Task: estimate the HSE06 result for P_Si–V_Si in hafnium(IV) silicate (HfSiO₄) [I4₁/amd] (remark: P_Si–v_Si(-3) may not be converged; P_Si–v_Si can rearrange into a lower defect).
Answer: μ_spin(q = -3) 0 μ_B

Task: estimate the HSE06 result for N on O's site in Y3Ga5O12 [Ia-3d] (remark: further charges may be stable).
Answer: ε(0/-) − E_v 2.47 eV and E_c − ε(0/-) 2.87 eV

Task: estimate the r2SCAN result for the (01-12) surface of PbPtF6 [R-3m] (ending in F over 2 F).
Answer: surface formation energy 0.4 J/m²

Task: estimate the r2SCAN with HSE06 band edges result for the point defect N_Al in GaAl₂N₃ [Cm] (position 2a, x/a = 0.67, y/b = 0, z/c = 0.33) (remark: further charges may be stable).
Answer: ε(-/2-) − E_v 3.91 eV and E_c − ε(-/2-) 0.78 eV

Task: estimate the r2SCAN with HSE06 band edges result for the point defect C_Bi in Hf₂RuPdBi₂ [I4̄2d] (remark: further charges may be stable).
Answer: unpaired electron number in the q = +2 state 1 and unpaired electron number in the q = 0 state 1

Task: estimate the r2SCAN result for the neutral point defect V_Zn in ZnAlAsSe [R3m] (Zn-rich).
Answer: ΔE_f 3.1 eV

Task: estimate the r2SCAN with HSE06 band edges result for the point defect Si_B in Ca₃SbBO₃ [P6₃/mmc].
Answer: unpaired electron number in the q = +1 state 0.00, unpaired electron number in the q = 0 state 1 and unpaired electron number in the q = -1 state 0.00

Q: What does r2SCAN with HSE06 band edges give for the point defect Zr_La in La₃CoWO₆S₃ [P6₃/m] (in the growth regime where the defect forms most readily) (remark: further charges may be stable)?
A: The E_f(q = +1, E_F = E_VBM) is 0.85 eV.